Computed values

When the reaction Co(CH3N(CH3)CH2CHN(CH3)CH3)Cl* → Co(CH3N(CH3)CH2CHN(CH3)CH3)* + Cl* on Co(0001) is calculated with harmonic transition-state theory on rev-vdW-DF2 (remark: this method missed its lab check on barriers), the lg(k_fwd/s⁻¹) at 200 °C is 11.6, the lg(k_fwd/s⁻¹) at 300 °C is 11.8, the lg(k_fwd/s⁻¹) at 400 °C is 11.9 and the log10 k_b (s⁻¹ per site, unit coverages) at 300 °C is 9.9.
When the etch step (*Si)SiH3 → *SiH + SiH2(g) (SiH2 leaving; once the site has reacted with 2 H2) on dimerized Si(100)-(2×1) with one terminal Si-H bond per dimer atom (1.18 nm² supercell) is calculated with r2SCAN+rVV10 (remark: the saddle covers only part of the step), the zero-point correction to the activation barrier is -0.07 eV.
When N at a vacancy trap on the Ir sublattice of intermetallic IrAl in Pm-3m (N coordination: 4 Al + 1 Ir, vacancy E_f included, N ref.: NH3 with H2 evolved, Ir ref.: pure element) is calculated with r2SCAN (remark: not checked against measurements; the real crystal is probably full of vacancies, unlike this ideal one), the dissolution energy neglecting zero-point vibrations is 2.52 eV and the ZPE-corrected solution energy is 2.10 eV.
When thermal Mo ALD on Mo(321) with molybdocene dihydride pulsed first and CH3OH second (doses: 10 Pa for 2 s then 100 Pa for 10 s, with 5 s purges) is calculated with a mean-field microkinetic model on r2SCAN+rVV10//rev-vdW-DF2 (worse than guessing on published processes) (remark: this model missed its lab check; every site acts as a step edge in the model; the precursor already loosens a ligand as it lands; the model has no sink for the precursor's carbon, so any that stays limits growth; no growth of Mo, with solid C favoured; that may be false, as this functional puts deposition too far uphill), the net growth per cycle of molybdenum at a deposition temperature of 100 °C is 0.00 atoms/nm², the net growth per cycle of molybdenum at a deposition temperature of 200 °C is 0.00 atoms/nm², the net growth per cycle of molybdenum at a deposition temperature of 300 °C is 0.00 atoms/nm² and the net growth per cycle of molybdenum at a deposition temperature of 400 °C is 0.00 atoms/nm².
We ran DD-RSH-CAM on F_As in CuAu-ordered AlGaAs2 in P-4m2 (ordered phase of the alloy) and found that its ε(2+/0) − E_v is 0.70 eV, its E_c − ε(2+/0) is 1.33 eV, its ε(0/2-) − E_v is 1.60 eV and its E_c − ε(0/2-) is 0.44 eV.
When (10-10) cleavage through a layer of interstitial H in AlN (aluminum nitride) in P63mc (wurtzite, 3.24 H atoms/nm² (1 per 2 primitive surface cells), charge-neutral supercell, cleaved across an interlayer spacing of 1.79 Å, both faces terminated by Al and N) is calculated with r2SCAN, the traction at a rigid opening displacement of 0.25 Å is 35.7 GPa, the traction at a rigid opening displacement of 0.45 Å is 41.4 GPa, the traction at a rigid opening displacement of 0.65 Å is 39.0 GPa, the traction at a rigid opening displacement of 0.9 Å is 31.9 GPa, the traction at a rigid opening displacement of 1.4 Å is 17.2 GPa and the traction at a rigid opening displacement of 2.2 Å is 5.25 GPa.
We ran detailed balance with unit sticking on rev-vdW-DF2 on Co(tmeda)Cl2 adsorbed on Co/Si-terminated CoSi(100) (tmeda: tetramethylethylenediamine) (remark: this method missed its lab check on binding energies) and found that its log10 of the desorption rate constant in s⁻¹ at 200 °C is -17.7, its log10 of the desorption rate constant in s⁻¹ at 300 °C is -11.0 and its log10 of the desorption rate constant in s⁻¹ at 400 °C is -6.3.
When a single Mo adatom on two layers of pseudomorphic Nb on W(110) is calculated with transition-state theory on RPBE with r2SCAN+rVV10's prefactor (remark: not checked against measurements; the added element's arrangement is assumed), the site-to-site jump frequency per path along the easiest direction at 25 °C is 1.6e+08 s⁻¹, the site-to-site jump frequency per path along the easiest direction at 100 °C is 1e+09 s⁻¹, the site-to-site jump frequency per path along the easiest direction at 250 °C is 8.6e+09 s⁻¹ and the site-to-site jump frequency per path along the easiest direction at 400 °C is 2.8e+10 s⁻¹.